tetragonal zirconium oxide, +0.8% uniaxial deformation along [100] / rSCAN / theoretical minimum direct energy gap: 4.712 eV [measured: ZrO2 (tetragonal, P42/nmc): smallest direct gap 5.87 eV (film, nanostructure, 5 nm layers in Al2O3 nanolaminate, Al2O3 absorption subtracted, optical transmission and reflection)]
NaLi3H4 [No. 47], (100) in-plane biaxial strain of +0.75% / DFT-LDA / theoretical minimum direct energy gap: 3.146 eV